First-principles data

SiH2Cl2 on hydroxyl-covered α-Al2O3 (0001) with μ1-OH and bridging OH densities of 5.1 and 5.1 nm⁻², respectively (coverage 0.73 per nm², reacted: split into SiOH3Cl (with OH from the surface, unbound) and Cl (on Al), 1 Si-Cl bond opened) was studied in HSE06-D3//r²SCAN+rVV10 (remark: not checked against measurements; other products may be lower), where its adsorption energy of the reacted state relative to the gas-phase molecule (negative if exothermic) equals -1.35 eV.